1. *RuCl₂(CO)₃ → *RuCl(CO)₃ + *Cl on CO*-precovered Ru(0001), 7.9 CO* nm⁻², supercell area of 1.02 nm²: harmonic transition-state theory on RPBE//rev-vdW-DF2 (remark: may be too fast, as any rise to the separated fragments isn't counted; the reactant is unbound in this method, so this means little) log10 of the forward rate constant in s⁻¹ (200 °C) 10.1, log10 of the forward rate constant in s⁻¹ (300 °C) 10.5, log10 of the forward rate constant in s⁻¹ (400 °C) 10.8
2. the reaction CH3CH* + O* → CH2CH* + OH* on Rh(100): harmonic transition-state theory on rev-vdW-DF2 (remark: this method missed its lab check on barriers; a lower path, on which other bonds change too, may exist) log10 of the forward rate constant in s⁻¹ (200 °C, per site at unit coverages) 1.5, log10 of the forward rate constant in s⁻¹ (300 °C, per site at unit coverages) 3.4, log10 of the forward rate constant in s⁻¹ (400 °C, per site at unit coverages) 4.7, log10 of the backward rate constant in s⁻¹ (300 °C, per site at unit coverages) 1.3
3. CH₃CH(ads) → CH₃(ads) + CH(ads) on Ir(100): harmonic transition-state theory on optB88-vdW//rev-vdW-DF2 (remark: the same calculation in rev-vdW-DF2 missed its lab check on barriers) log10 of the forward rate constant in s⁻¹ (200 °C) 0.4, log10 of the forward rate constant in s⁻¹ (300 °C) 2.6, log10 of the forward rate constant in s⁻¹ (400 °C) 4.2, log10 of the backward rate constant in s⁻¹ (300 °C, per site at unit coverages) -1.4
4. AlF₂* → AlF* + F* on D0₂₃-ZrAl₃(110), Al-terminated: harmonic transition-state theory on optB88-vdW//rev-vdW-DF2 (remark: the same calculation in rev-vdW-DF2 missed its lab check on barriers) log10 of the forward rate constant in s⁻¹ (200 °C) 7.1, log10 of the forward rate constant in s⁻¹ (300 °C) 8.2, log10 of the forward rate constant in s⁻¹ (400 °C) 8.9, log10 of the backward rate constant in s⁻¹ (300 °C, per site at unit coverages) 11.0
5. AlBr₂(a) → AlBr(a) + Br(a) on the Mo(110) facet: harmonic transition-state theory on rev-vdW-DF2 (remark: this method missed its lab check on barriers; no saddle, as the path falls straight to the products) log10 of the forward rate constant in s⁻¹ (200 °C) 12.6, log10 of the forward rate constant in s⁻¹ (300 °C) 12.5, log10 of the forward rate constant in s⁻¹ (400 °C) 12.5, log10 of the backward rate constant in s⁻¹ (300 °C, per site at unit coverages) 6.0
6. the reaction Ti(CH3)(Cp)* → Ti(Cp)* + CH3* on Si/Ti-terminated C54-TiSi2(131) (axes a < b < c): harmonic transition-state theory on optB88-vdW//rev-vdW-DF2 (remark: the same calculation in rev-vdW-DF2 missed its lab check on barriers) log10 of the forward rate constant in s⁻¹ (200 °C) 2.2, log10 of the forward rate constant in s⁻¹ (300 °C) 4.1, log10 of the forward rate constant in s⁻¹ (400 °C) 5.4, log10 of the backward rate constant in s⁻¹ (300 °C, per site at unit coverages) 9.7
7. the reaction Cu(acac)2* → Cu(CH3C(O)CHC(CH2)O)(acac)* + H* on Al-terminated θ-CuAl2(001) precovered with 5.5 C2H5 per nm², 1.83 nm² cell, acac: acetylacetonate: harmonic transition-state theory on optB88-vdW//rev-vdW-DF2 (remark: the same calculation in rev-vdW-DF2 missed its lab check on clean surfaces' barriers; the surface itself rearranges; the layer rearranges into a higher form than its reference, and a lower one may exist; an adsorbed state may be short-lived; it may split as it lands; may be too fast, as any rise to the separated fragments isn't counted) log10 of the forward rate constant in s⁻¹ (200 °C) 2.4, log10 of the forward rate constant in s⁻¹ (300 °C) 4.3, log10 of the forward rate constant in s⁻¹ (400 °C) 5.6
8. the reaction Ni(iPr-amd)2* → Ni(CH3CH(CH3)NC(CH3)NC(CH3)CH3)(iPr-amd)* + H* on Al/Ni-terminated NiAl(110) precovered with 7.3 CH3 per nm², 1.64 nm² cell, iPr-amd: N,N'-diisopropylacetamidinate: harmonic transition-state theory on rev-vdW-DF2 (remark: this method missed its lab check on clean surfaces' barriers; may be too fast, as any rise to the separated fragments isn't counted) log10 of the forward rate constant in s⁻¹ (200 °C) -0.1, log10 of the forward rate constant in s⁻¹ (300 °C) 2.1, log10 of the forward rate constant in s⁻¹ (400 °C) 3.6, log10 of the reaction probability per collision from the gas (300 °C, if the layer doesn't block it) -8.3